Calculated properties

## W, under biaxial strain of -1.5% in the (110) plane
DFT (r2SCAN) results
D(E) averaged from about 0.2 eV below to about 0.2 eV above EF: 0.434 states/eV per atom
average band velocity magnitude at EF: 8.702 10⁵ m/s